First-principles data

compound, symmetry, method, result
Rb3Nd(BO3)2, #164, r2SCAN meta-GGA, electron eff. mass (ab plane) 0.66 mₑ; me*[001] 0.41 mₑ
GdRhBr6, C2, r2SCAN+rVV10, electron effective mass me* at 7° to [101] 0.90 mₑ; electron effective mass along the b axis 3.7 mₑ; electron effective mass me* at 7° to [10−1] 14 mₑ
CsRbSiTeSe2, #12, r2SCAN+rVV10, electron effective mass me* at 21° to [101] 0.73 mₑ; electron effective mass along the b axis 0.91 mₑ; electron effective mass along [10−1] 2.1 mₑ
GaCrF6, #148, r2SCAN+U, electron eff. mass (ab plane) 2.8 mₑ; me*[001] 1.8 mₑ
Na3PrTb2Te6, #12, r2SCAN+rVV10, conduction-band effective mass along a 0.40 mₑ; electron effective mass along the b axis 0.40 mₑ; effective electron mass along c* 0.59 mₑ
PaTeClO6, #74, r2SCAN meta-GGA, me*[001] 1.4 mₑ; conduction-band effective mass along a 1.6 mₑ; electron effective mass along the b axis 1.8 mₑ
SrPO3F, P21/c, r2SCAN meta-GGA, electron effective mass at 2° from the normal to the bc plane 0.46 mₑ; electron effective mass at 2° from the c axis 0.50 mₑ; electron effective mass along the b axis 0.53 mₑ
CaSiN2, Pbca, r2SCAN meta-GGA, me*[001] 1.6 mₑ; conduction-band effective mass along a 1.8 mₑ; electron effective mass along the b axis 4.5 mₑ